Calculated properties

* protolytic ligand substitution of Ga(C2H5)3(g) with CH3C(O)OH(g) that produces Ga(CH3C(O)O)(C2H5)2(g) and releases C2H6(g): ωB97X-D3(BJ) Ga-O distance (new bond in the first product) 2.04 Å, Ga-O Mayer bond order (new bond in the first product) 1.02, Hirshfeld charge on the Ga in the first product 0.52 e, H-C distance (new bond in the second product) 1.10 Å, H-C Mayer bond order (new bond in the second product) 0.98